## MgO [Fm-3m], vacancy of Mg next to a vacancy of O, charge +1, spin 1/2, about C4v symmetry, nucleus: Mg with 6 O at 2.00 to 2.24 Å, 2.24 Å from the atom with the most spin
PBEsol on HSE06 geometries results
e²qQ/h for ²⁵Mg: 2.64 MHz
net unpaired spin inside the atomic Voronoi polyhedron: 0.005 electrons